Computed values

1. dissociation of adsorbed CH$_{3}$CHCHC into adsorbed CH$_{3}$CCHC and H on Ir(100): rev-vdW-DF2 carbon-hydrogen distance in the activated complex (bond being broken) 1.39 Å, absolute value of the transition-state imaginary frequency, frozen slab 467 cm⁻¹, net adsorbate charge at the transition state from Bader analysis -0.35 e, ZPE correction to the forward barrier -0.13 eV